Simulation summary

| formula | space group | system | theory | surface energy of the lowest termination of (001) at the In-rich limit [J/m²] | work function of the lowest termination of (001) at the In-rich limit [eV] |
|---|---|---|---|---|---|
| Nb2InB | P63/mmc | face: (0 0 1), rich: In | r2SCAN | 1.06 | 3.87 |